Computed values

1. Fe(OH)2F in Cc: r²SCAN largest atomic moment 3.87 μB